PBEsol run on Co₂MoTi₃, slab model of the (101) surface, approx. thickness: 9 Å, orientation: {310} (parent cubic basis) finished: lattice constant a = 3.022 Å, lattice constant b = 9.397 Å, mean distance to the nearest neighbour = 2.460 Å, height between the outermost atoms = 7.295 Å